First-principles data

r2SCAN + T-matrix and Boltzmann transport predicts that Ni substituting for C in 3C-silicon carbide (F4̄3m) (1×10²⁰ cm⁻³ defects in the +2 charge state, Ni displaced on relaxation into an interstitial–vacancy-like pair, without phonon–carrier scattering) (remark: this method missed its lab check on dopants that give free carriers; the defect's scattering is probably a little low) has an average inverse relaxation time for phonon-defect scattering at 2 THz of 1.0 ns⁻¹, an average inverse relaxation time for phonon-defect scattering at 3 THz of 21 ns⁻¹, an average inverse relaxation time for phonon-defect scattering at 4 THz of 170 ns⁻¹, an average inverse relaxation time for phonon-defect scattering at 6 THz of 240 ns⁻¹, an average inverse relaxation time for phonon-defect scattering at 8 THz of 170 ns⁻¹ and an average inverse relaxation time for phonon-defect scattering at 12 THz of 150 ns⁻¹.